Computed values

When MoOI4(a) → MoOI3(a) + I(a) on the Si-terminated (112) face of the tetragonal polymorph of MoSi2 is calculated with rev-vdW-DF2 (remark: this method puts whole depositions too far uphill; the surface itself rearranges), the reaction energy E_rxn, non-interacting separate adsorbates is -1.30 eV.
When SiI3N(CH3)2* → N(CH3)2* + SiI3* on Si-terminated TaSi2(10-12) is calculated with rev-vdW-DF2 (remark: not checked against measurements), the reaction energy E_rxn, non-interacting separate adsorbates is -1.34 eV.
When scission of chemisorbed RuH(PF3)3 into adsorbed RuH(PF3)2 and adsorbed PF3 on CsCl-type RuSi(110) with Ru/Si termination is calculated with r²SCAN+rVV10//rev-vdW-DF2 (remark: this method puts whole depositions too far uphill), the reaction energy E_rxn, non-interacting separate adsorbates is -0.06 eV.
We ran optB88-vdW//rev-vdW-DF2 on the reaction Ru(dmbd)(CO)2* → Ru(dmbd)(CO)* + CO* on Ru(10-11) (dmbd: 2,3-dimethylbutadiene) (remark: this method puts whole depositions too far uphill) and found that its reaction energy E_rxn, non-interacting separate adsorbates is -0.35 eV.
We ran r²SCAN+rVV10//rev-vdW-DF2 on the reaction CHCHC* → CHC* + CH* on N/Ti-terminated TiN(100) (remark: not checked against measurements) and found that its reaction energy E_rxn, non-interacting separate adsorbates is 1.26 eV.
When the reaction O-H* + HfCl4 → O-HfCl3* + HCl (first ligand exchange) on hydroxylated ZnO (wurtzite) (0001), 5.6 bridging OH/nm^2 (surface cell area 1.08 nm²) is calculated with ωB97M-V//r²SCAN+rVV10 (remark: not checked against measurements; the polar slab has an unscreened field), the overall reaction energy, from separated reactants to separated products is -2.10 eV and the reaction energy at the most stable site found, from separated reactants to separated products is -2.40 eV.
When cleavage of hydrogen from surface-bound CH3C(CH2)NH2, with CH2C(CH2)NH2 and H both staying adsorbed, on θ-CuAl2(001) terminated by aluminum is calculated with RPBE//rev-vdW-DF2 (remark: not checked against measurements), the reaction energy E_rxn, non-interacting separate adsorbates is 0.50 eV.
We ran rev-vdW-DF2//r²SCAN+rVV10 on the reaction H* + H* → H2(g) (recombinative desorption; both atoms leave one Ge atom) with both atoms from the first of two neighbouring top atoms that aren't dimerised (GeH-H and GeH-H) on H-covered Ge(001)-2×1, strained by +1.5% in its plane (2.64 nm² cell) (remark: not checked against measurements) and found that its energy change of reaction, final state = separated products is 0.59 eV and its reaction energy, final state = products on the surface before desorption is 0.71 eV.
When dissociation of adsorbed MoF3 into MoF2* and F* on Si-terminated Mo5Si3(110) is calculated with rev-vdW-DF2 (remark: this method puts whole depositions too far uphill), the reaction energy E_rxn, non-interacting separate adsorbates is -0.34 eV.
When the reaction Si-O + H2O → Si-OH + H-O of one molecule with one Si-O bond in amorphous SiOCN with 11% H (modelled as Si40O40N18C10H14) (at one 1.63 Å bond picked as typical, with the attacked Si bonded to 2 O, 1 N and 1 C, and the leaving O to 2 Si at an angle of 126° to the bond) is calculated with PBE0-D3(BJ) on r²SCAN+rVV10 geometries (remark: the same calculation in r2SCAN+rVV10 missed its lab check on reaction energies; the glass is a bond-switching model; the attacked bond doesn't fully break), the overall reaction energy from the free gas molecule and guest-free glass to the product (negative if downhill) is 0.94 eV.
We ran optB88-vdW//rev-vdW-DF2 on the elementary step RhCl(PF3)2* + B* → Rh(PF3)2* + BCl* on Rh(111) (remark: this method puts whole depositions too far uphill) and found that its reaction energy E_rxn, non-interacting separate adsorbates is -0.35 eV.
When the elementary step CH2CHCHCH2O* + O* → CH2CHCHCHO* + OH* on Ir(211) is calculated with optB88-vdW//rev-vdW-DF2 (remark: not checked against measurements), the reaction energy E_rxn, non-interacting separate adsorbates is -0.31 eV.
When CH3CH(CH3)NC(CH2)NC(CH3)CH3(ads) → CH3CH(CH2)NC(CH2)NC(CH3)CH3(ads) + H(ads) on NiSi(111) with mixed Ni/Si termination is calculated with r²SCAN+rVV10//rev-vdW-DF2 (remark: not checked against measurements; the surface itself rearranges), the reaction energy E_rxn, non-interacting separate adsorbates is -1.00 eV.
When the reaction Si-CH3 + H2 → Si-H + CH4 of one molecule with one Si-CH3 bond in hydrogenated a-SiCN containing 39 atom % H (Si36N22C28H54 supercell) (one typical bond, r = 1.87 Å, θ(Si–C–X) = 107°/111°/115°, nearest neighbors of attacked Si: 2 N and 2 C, of leaving C: 3 H and 1 Si) is calculated with rev-vdW-DF2 on r²SCAN+rVV10 geometries (remark: the same calculation in r2SCAN+rVV10 missed its lab check on reaction energies; the glass is a bond-switching model), the E(reacted glass) + E(gas-phase by-product) − E(pristine glass) − E(gas-phase reactant) is -0.17 eV.
When the surface reaction CHCHCH(a) → C2H2(a) + CH(a) on Si-terminated MnP-structured RhSi(011) (axes b < a < c) is calculated with r²SCAN+rVV10//rev-vdW-DF2 (remark: not checked against measurements), the reaction energy E_rxn, non-interacting separate adsorbates is 1.19 eV.
When dissociation of adsorbed CH3C(CH)N into CH3C(C)N* and H* on Al-terminated Al3Ta(110) is calculated with rev-vdW-DF2 (remark: not checked against measurements), the reaction energy E_rxn, non-interacting separate adsorbates is 0.48 eV.